Calculated properties

According to DFT (r2SCAN), Al diffusion along the Σ5 (001) twist grain boundary in bcc Mo (remark: this method missed its lab check) has a segregation energy from its most stable site in bulk Mo (negative if bound) of -0.28 eV.